C3H7O3Br (space group P1) / r²SCAN+D4 / ΔEf -0.40 eV per atom
SrNa4P2 (space group R-3m) / DFT-r2SCAN / cell volume per atom 23.8 Å³/atom